Calculated properties

With PBEsol, we obtain for B substituting for Si at the (101) twin boundary in C54 TiSi₂ (1.24 solute atoms nm⁻², cell setting with a shortest and c longest) (remark: not checked against measurements) an E_seg (best site, relative to the matching site in bulk TiSi₂, negative if bound) of -0.72 eV.